crystal, symmetry, theory, remark, phonon-limited resistivity at 673 K (along a) [μΩ cm], phonon-limited resistivity at 673 K (along b) [μΩ cm], phonon-limited resistivity at 673 K (along c) [μΩ cm], phonon-limited resistivity at 673 K (averaged over directions) [μΩ cm]
MoCo2B4, "Immm, orthorhombic", r²SCAN + SOC + Boltzmann transport, the same calculation in r2SCAN missed its lab check, 29.8, 25.5, 41.6, 31.0